DFT results

TiZrCrN3 (I4mm, tetragonal) was studied in AM05, where its magnetic moment per atom equals 0.4 μB per atom.
Within DFT (PBE), a sheet of NbWTe4 (+1.5% biaxial strain in its plane) is found to have a work function of 5.0 eV.
In3Ga2AlP6 (Cm, monoclinic) was studied in r2SCAN meta-GGA, where its formation enthalpy equals -0.5 eV/atom.
Tl2As2HfS6 (P-3, trigonal) was studied in PW91, where its formation enthalpy equals -0.6 eV/atom.
Within PBE+U, Gd2Co2Pb (P4/mbm, tetragonal) is found to have a volume of 21 Å³/atom.
Within r2SCAN meta-GGA, NbMoPt2 (Pmm2, orthorhombic) is found to have a crystal density of 15.37 g/cm^3, an avg. NN distance r_NN of 2.762 Å, a unit-cell edge length a of 2.762 Å, a b lattice parameter of 4.536 Å, a unit cell dimension c of 4.993 Å and a mean bond length between the Nb site and its 12 nearest neighbours of 2.813 Å.
marcasite ruthenium diphosphide was studied in HSE06 hybrid DFT, where its computed bandgap equals 1.1 eV. When RuP2 (Pnnm) is measured, the optical gap is 0.8 eV (298 K).
Within DFT (PBE), beta-trigermanium tetranitride (P6_3/m, hexagonal) (under biaxial strain of +3% in the (0001) plane, other dimensions fixed) is found to have a strain energy E_s of 28.51 meV atom⁻¹ and a mean in-plane normal stress in the tension-positive convention of 11.22 GPa.